DFT results

crystal  symmetry  system  method  DOS near E_F (about ±0.2 eV) [states/eV per atom]  spin polarization near the Fermi level [%]  largest single-site spin moment (m_max) [Bohr magnetons]  E_strained − E_unstrained [meV atom⁻¹]  applied uniaxial stress (σ > 0 for tension) [GPa]
Bi1 K1 O6 Ru2  Imm2, No. 44  under uniaxial strain of -4.5% in the [001] direction  DFT-r2SCAN  0.266  -98.70  1.395  13.37  -7.728